First-principles data

Compound, Space group, Functional, Remark, Result
Nb₈CuNi₃, #12, DFT (PBEsol), -, ΔE_f -0.08 eV atom⁻¹
AuMgBi, P3m1, r2SCAN meta-GGA, -, computed E_gap 0.00 eV
Ta₃VIr₂, #42, PET-OMat-S (machine-learned potential), -, lowest zone-center optical phonon frequency (negative if imaginary) 53.00 cm^-1
MgAl2P2, P63/mmc, r2SCAN meta-GGA, -, ΔE_f -0.56 eV atom⁻¹
HgBH₅, #15, TASK, -, computed E_gap 1.05 eV
Ga₄AlBAs₆, #156, rev-vdW-DF2, doubtful: it includes the strain energy of another functional's geometry, ΔE_f -0.19 eV atom⁻¹
ordered Zn₀.₅Cd₀.₅Se₂, #14, DFT (PBEsol), without LO-TO splitting, highest phonon wavenumber at q = 0 (without LO–TO splitting) 261 cm^-1
V4GaPb, P4/mmm, MS0, doubtful: it includes the strain energy of another functional's geometry, ΔE_f -0.05 eV atom⁻¹